According to LDA, Ag2CuAlSn (Fmm2) has a calculated band gap of 0.0 eV.

At the r²SCAN level, Na2AgCl3 (sodium silver chloride) (C2/m, #12) shows a cell volume per atom of 22 Å^3/atom.

At the HSE06 level, a (11-20) slab of LaYS2 (lanthanum yttrium sulfide) (R-3m, #166) (7.9 Å slab) (remark: doubtful: it includes the strain energy of another functional's geometry) shows a surface energy per unit area of 1.1 J/m^2.

At the LDA level, Zr substituting for Bi in BiGaO3 (Pcca) (1 in 8) (remark: doubtful: it includes the strain energy of another functional's geometry) shows a ΔE_sub of -4.8 eV.

At the r²SCAN level, intermetallic Pd3Pt3NiSn (Amm2, #38) shows a mean separation ⟨d⟩ between platinum and its 12 closest neighbors of 2.777 Å.

At the HSE06 level, ordered Ta1.5Nb0.5WRu (Pmm2, #25) (remark: doubtful: the average over energy may be far from the value at the Fermi level itself, and can even change the other way) shows a density of states within about 0.4 eV of the Fermi energy of 0.301 states/eV per atom.

At the r²SCAN level, the ordered Cd0.2Hg0.8S0.2Se0.8 (010) surface (Imm2, #44) (6.5 Å slab) shows an electron affinity of 4.6 eV.

At the WC level, a neutral Al-on-Ta antisite in TaAl7 (Fm-3m) (64-atom cell) shows a density of states within about 0.4 eV of the Fermi energy of 0.556 states/eV per atom.